Computed values

formula; symmetry; system; method; remark; result
CsRbOsO2F4; Cm; -1.5% biaxial strain in the (001) plane; B1WC; -; computed band-gap energy 2.91 eV
Pt7Te; Fm-3m; -; DFT-r2SCAN; -; V/N 16.1 Å^3/atom
CsCl-type AuZn; -; -; DFT (LDA); -; "mean density of states in a window of roughly ±0.2 eV centred on E_F 0.228 states/eV per atom; average Fermi velocity 15.37 10⁵ m/s"
NbCo2B2; I4/mmm; -; LDA (VWN); -; mean density of states in a window of roughly ±0.2 eV centred on E_F 0.642 states/eV per atom
Pt2CdAl; P4/mmm; constrained to the Pt2CdZn lattice; DFT-r2SCAN; -; "ρλ perpendicular to the c-axis 14.53 10⁻¹⁶ Ω m²; bulk resistivity × MFP, c direction 10.64 10⁻¹⁶ Ω m²"
CaLaZr2O6; R32; -; WC; doubtful: it includes the strain energy of another functional's geometry; formation energy from the elements -3.31 eV atom⁻¹
CdZn2S2Te; Imm2; -; DFT-r2SCAN; -; "lowest optical-branch frequency at the BZ center (negative for an imaginary mode) 47.03 cm⁻¹; κ_l,avg (300 K) 6.666 W/m-K; κ_l,avg (300 K, no isotope scattering) 6.859 W/m-K"
LaLuS2; P4/mmm; -; DFT-r2SCAN; -; room-temperature resistivity 35.7 uOhm cm
Fr4ZnSb2; R-3m; -; DFT-HSE06; -; V/N 56.2 Å^3/atom
CoSc2; I4/mcm; -; DFT-HSE06; -; mean density of states in a window of roughly ±0.2 eV centred on E_F 0.825 states/eV per atom
YAuIn5; P4/mmm; -; DFT-PBEsol; -; "mean density of states in a window of roughly ±0.2 eV centred on E_F 0.420 states/eV per atom; Voigt–Reuss–Hill shear modulus 16.51 GPa; VRH-averaged elastic modulus E 45.76 GPa; C11 99.54 GPa; C12 37.64 GPa; C13 61.02 GPa"
Al; Cmcm; -; DFT-HSE06; without LO-TO splitting; top zone-centre optical mode 348 cm⁻¹